Within mBEEF, a Mn substitutional on Cu in L10 AuCu [No. 123] (1 in 16) (remark: doubtful: it includes the strain energy of another functional's geometry) is found to have an energy of substitution of -0.49 eV. A Cr substitutional on Mn in palladium bismuth manganese oxide (PdBi2MnO6) [No. 146] (1 in 4) was studied in r2SCAN meta-GGA (remark: not the ground state; doubtful: the cells may be in different spin or electronic states, so their differences needn't come from the stated change), where its energy of substitution equals 0.30 eV. A Cd substitutional on Li in LiLa2AuO2Se2 [No. 115] (1 in 4) was studied in r2SCAN meta-GGA, where its energy of substitution equals 2.88 eV. Bi substituting for S (site 1 of 4) in CdHgSSe [Cm] (1 in 8) was studied in r2SCAN meta-GGA, where its energy of substitution equals 2.21 eV. An Ag substitutional on Pd in palladium boride (Pd2B) [No. 58] (1 in 16) was studied in r2SCAN meta-GGA, where its energy of substitution equals 1.28 eV. A Zr substitutional on Mo in molybdenum nitride (MoN) [No. 156] (1 in 18) was studied in HSE06 hybrid DFT, where its energy of substitution equals -3.10 eV. Within r2SCAN meta-GGA, a Se substitutional on Br in francium lanthanum silver bromide (Fr2LaAgBr6) [No. 225] (1 in 18) is found to have an energy of substitution of 2.66 eV. A S substitutional on N (site 3 of 3) in Mg2GaPN4 [No. 31] (1 in 16) was studied in r²SCAN+SOC (remark: doubtful: it includes the strain energy of another functional's geometry), where its energy of substitution equals 2.59 eV. Within MACE-MPA-0 (machine-learned potential), a Mn substitutional on Fe in yttrium iron iridium silicide (YFeIrSi2) [No. 119] (1 in 5) is found to have an energy of substitution of 0.12 eV. Within SevenNet-0 (machine-learned potential), a Sn substitutional on Zn in intermetallic Mg5Ag5Zn2 [No. 12] (1 in 6) is found to have an energy of substitution of -0.12 eV. A Sr substitutional on Ca (15-fold site) in calcium nickel phosphide (Ca2Ni12P7) [No. 174] (1 in 4) was studied in DFT (PBEsol), where its energy of substitution equals 0.73 eV. A Nb substitutional on Sn in zirconium tin selenide (ZrSnSe4) [No. 82] (1 in 5) was studied in r²SCAN+D3(BJ)-ATM, where its energy of substitution equals -0.42 eV. Ca substituting for Ba in Ba2ZnSn [Fm-3m] (1 in 16) was studied in DFT-LDA (remark: doubtful: it includes the strain energy of another functional's geometry), where its energy of substitution equals -0.01 eV. A Te substitutional on Cl in Sb4O5Cl2 [No. 14] (1 in 8) was studied in r2SCAN meta-GGA, where its energy of substitution equals 2.85 eV. Within SevenNet-0 (machine-learned potential), Ge substituting for Al (site 1 of 3) in InAl5 [P4/mmm] (1 in 20) is found to have an energy of substitution of 0.21 eV. Within DFT-LDA, Nb substituting for Zn in stannite Cu2ZnSiTe4 [I-42m] (1 in 4) (remark: doubtful: it includes the strain energy of another functional's geometry) is found to have an energy of substitution of 1.92 eV. A Si substitutional on Ge in Ti5GeSb2 [No. 15] (1 in 4) was studied in DFT (PBEsol), where its energy of substitution equals -0.34 eV. A Mo substitutional on W in vanadium tungsten germanide (V6WGe) [No. 200] (1 in 4) was studied in HSE06 hybrid DFT, where its energy of substitution equals 0.00 eV. An Au substitutional on vanadium in C15 TaV2 [No. 227] (1 in 16) was studied in HSE06 hybrid DFT (remark: doubtful: it includes the strain energy of another functional's geometry), where its energy of substitution equals -1.17 eV. A P substitutional on Te in indium bismuth telluride (In4BiTe2) [No. 141] (1 in 8) was studied in DFT (PBEsol), where its energy of substitution equals 0.63 eV. A Si substitutional on Al in intermetallic WAl12 [No. 204] (1 in 24) was studied in TM (remark: doubtful: it includes the strain energy of another functional's geometry), where its energy of substitution equals -0.04 eV. Within r2SCAN meta-GGA, Nb substituting for Zr in ZrPdSi [Pnma] (1 in 8) is found to have an energy of substitution of 1.09 eV. Within SevenNet-l3i5 (machine-learned potential), a P substitutional on S (next to 2 Co, 1 Cr and 1 Mg) in magnesium cobalt chromium sulfide (MgCoCrS4) [No. 74] (1 in 16) is found to have an energy of substitution of 0.84 eV. Within WC, an Ag substitutional on Hg (site 6 of 7) in Hg7Se3Te4 [No. 8] (1 in 21) (remark: doubtful: it includes the strain energy of another functional's geometry) is found to have an energy of substitution of 0.92 eV.